First-principles data

Task: estimate the LAK on r2SCAN geometries result for an In atom (bonded to 6 O at 2.09 to 2.33 Å) in InGaZnO4 in a low-density amorphous state at 5.24 g/cm³ (defect-free, quenched sample 6) (remark: such values missed their lab check, which had only other elements; a learned potential made the glass).
Answer: ¹¹⁵In NMR quadrupolar coupling parameter C_Q -190 MHz